1. Ag1 Au2 Pd2 Zn2 (#12): PBEsol DOS near EF (about ±0.2 eV) 0.290 states/eV per atom, Voigt–Reuss–Hill shear modulus 33.94 GPa, Young's modulus (Voigt–Reuss–Hill average) 94.83 GPa, Voigt-Reuss-Hill Poisson ratio ν_VRH 0.397, polycrystalline longitudinal sound velocity 3.884 km/s, polycrystalline transverse sound velocity 1.604 km/s